At the DFT (PBEsol) level, Fe replacing Si ($\mathrm{Fe_{Si}}$) in thortveitite-type indium disilicate (1 in 8) shows a net spin moment of the cell of 4 μB and a largest spin moment on one atom of 2.815 μB.
According to DFT (PBEsol), CoHf$_{4}$P(101) (space group P4/mcc) (8.1 Å film) has a calculated band gap of 0.00 eV.